Calculated properties

GeMgO₆Si₂ (#146), freestanding sheet, 2 monolayers by MS2 → calculated band gap E_g 2.3 eV
CoPAs2Cl2 (C2), sheet, 1 layer by rev-vdW-DF2 → mean nearest-neighbour distance 2.228 Å, thickness between the outermost atoms 4.566 Å, a-axis lattice constant 6.558 Å, b-axis lattice constant 12.62 Å
AuCd (R-3m), (11-20) surface, 9.0 Å film by optB88-vdW (remark: doubtful: it includes the strain energy of another functional's geometry) → γ_surf 0.8 J m⁻²
CsMn2P2 (I4/mmm), neutral Cs vacancy, 25-atom cell by GGA-PBEsol (remark: doubtful: the run may have ended in a false, metastable or unconverged electronic or spin state) → density of electronic states g(E) within roughly 0.4 eV on either side of the Fermi level 0.698 states/eV per atom, spin polarization ratio near the Fermi energy -63.21 %, net spin magnetisation per cell 18.18 μB, maximum atom-resolved spin moment 1.720 μB
Co₃Mn intermetallic (#221), (111) surface plane, 7.9 Å thick by GGA-PBEsol (remark: doubtful) → density of electronic states g(E) within roughly 0.2 eV on either side of the Fermi level 1.790 states/eV per atom
γ-indium(III) selenide, neutral Cu interstitial, in the selenium-rich limit, using a cell of 30 atoms by GGA-PBEsol (remark: doubtful) → E_form 0.5 eV
ordered ZnS₀.₈Te₀.₂ (#119) by HSE06 hybrid DFT → calculated E_g (direct) 2.257 eV
ordered Ta₀.₆Nb₀.₄C (#71) by PET-OMat-S (machine-learned potential) → incompressibility 305 GPa